Simulation summary

## otherwise H-covered Si(001)-2×1, band of the Si-H stretch of SiH bonded to three Si (2 modes per cell) at the reacting site after the step Cl* + H* → HCl(g) (with one atom from each of two neighbouring top atoms that aren't dimerised (SiH-Cl and SiH-H); each site atom also has an outer H), 2.4 nm² cell
r2SCAN+rVV10 results
remark: not checked against measurements; this method's intensities are noisy on Si and Ge, and weak ones by twofold or more; the product may have lower forms
IR intensity per cell with the field normal to the surface: 36 km/mol

## alpha-AlF3 in R-3c, chromium substituting for aluminum (Cr(Al))
HSE06 results
remark: this method missed its lab check
upper limit of the stable charge-state range: 1 e
lowest charge state that is stable: -1 e

## amorphous Ga-Zn-O with Ga:Zn = 1:1, Zn atom (neighbours O at 1.95, 2.05 and 2.15 Å; H at 1.56 Å; nearest metal Ga at 3.05 Å; 1.56 Å from the defect) at an O vacancy holding two H (charge 0; as two H on metals; the missing O was bonded to 2 Ga and 2 Zn; nearest metals Ga at 1.9 Å, Zn at 2.3 Å, Zn at 2.7 Å, Zn at 3.0 Å and Ga at 3.0 Å)
LAK ΔSCF on r2SCAN geometries results
remark: not checked against measurements; a learned potential made the glass
EB(Zn 2p) − ⟨EB(Zn 2p, defect-free film)⟩: -0.13 eV

## gaseous ZnMe2(NHMe2), name: (dimethylamine)dimethylzinc
ωB97X-D3(BJ) results
ZPVE: 4.509 eV

## Mo(c-CCHCHCHCHCH)* → Mo* + c-CCHCHCHCHCH* on Mo(110)
RPBE//rev-vdW-DF2 results
forward activation barrier from the adsorbed reactant: 0.52 eV

## H_O (one H on an O site) in amorphous In-Ga-Zn oxide with In:Ga:Zn = 2:1:3, charge: -1, H–Zn bonds: 1.61 Å and 1.80 Å, nearest O to H: 2.65 Å
r2SCAN results
remark: a learned potential made the glass; this method's wavenumbers just missed their lab check
harmonic ν_max of H: 1567 cm^-1
Bader charge on H: -0.42 e

## amorphous InGaZnO4 (cooled at 3 K/ps), O atom (bonded to 1 Ga and 2 Zn; 2.75 Å from the defect) at interstitial H (charge -1; as a hydroxyl; nearest metals Ga at 2.4 Å, In at 2.4 Å, Zn at 2.4 Å, In at 2.7 Å and Ga at 3.4 Å)
HSE06 on r2SCAN geometries results
remark: such values missed their lab check; a learned potential made the glass; metals trap two of the electrons, and in HSE06 such forms are almost never as stable as charge +1; includes a lasting rearrangement of the glass
NQCC C_Q for ¹⁷O: 4.93 MHz

## O vacancy occupied by a single H atom in a-In2O3
HSE06 (relaxed in HSE06) results
remark: a learned potential made the glass; not checked against measurements; only 7 of 21 sites gave a value; leaves out levels buried in the valence band; some of its traps are shallow in r2SCAN, and may ionise in a larger cell
σ(occupied KS defect level) over sites, q = -1: 0.16 eV

## gaseous GaH2(iBu)
PBE0-D3(BJ) results
R(Ga-H), central atom-ligand: 1.560 Å
R(Ga-C), central atom-ligand: 1.965 Å
IAO atomic charge at the Ga center: 0.57 e
q_Bader(Ga), central atom: 1.21 e

## silylation channel of the gas-phase MoF6 + Si2H6 reaction leading to Mo(SiH3)F5 + SiH3F
transition-state theory with Eckart tunneling on ωB97M-V//ωB97X-D3(BJ) results
remark: not checked against measurements
log10(k∞/cm³ molecule⁻¹ s⁻¹) at 100 °C: -37.8
log10(k∞/cm³ molecule⁻¹ s⁻¹) at 200 °C: -32.9
log10(k∞/cm³ molecule⁻¹ s⁻¹) at 300 °C: -29.6
log10(k∞/cm³ molecule⁻¹ s⁻¹) at 400 °C: -27.3

## the gas-phase reaction PH2(NHtBu) → PH + tBuNH2
ωB97M(2)//PBE0-D3(BJ) results
remark: not checked against measurements; the products need a change of spin
enthalpy of activation at 298 K (one step): 228.6 kJ mol⁻¹

## amorphous HfO2 with 6.7 OH per nm², reaction [C4H9S]* + Hf(MeCp)2Me(OMe) → Me* + [C4H9S]Hf(MeCp)2(OMe) (Hf(MeCp)2Me(OMe) = methoxo(methyl)bis(methylcyclopentadienyl)hafnium) at a full inhibitor layer of butanethiol (bound by BuSH + OH* → C4H9S* + H2O; 3.3 per nm²), 1.19 nm² cell, gas at 10 Pa
transition-state theory on optB88-vdW//r2SCAN+rVV10 results
remark: not checked against measurements; one patch of a glass that a learned potential made; with estimated vibrations
Arrhenius activation energy for reaction from the adsorbed state (250 °C): 1.72 eV
log10 of the forward rate constant from the adsorbed state (s⁻¹) at 250 °C: -6.0
log10 of the back-reaction rate constant in s⁻¹ at 250 °C: 8.9
base-10 logarithm of the reactive sticking coefficient, 250 °C: -13.2